Computed values

a calculation of masses (PBEsol's bands fitted to HSE06's, with spin-orbit coupling) run on BaH2 (space group P63/mmc) finished: assured complexity factor of the holes in HSE06 = 1.2, assured density-of-states mass of the holes in HSE06 = 0.38 mₑ
DFT-HSE06 run on trigonal CaIn3P3 (space group #156) finished: assured complexity factor of the holes in HSE06 = 2.6, assured density-of-states mass of the holes in HSE06 = 0.45 mₑ, least vertical distance from the electrons' band to the next, near its edge, in HSE06, up to 5 eV = 0.4 eV, mean mass of the heavier carrier in HSE06 = 0.24 mₑ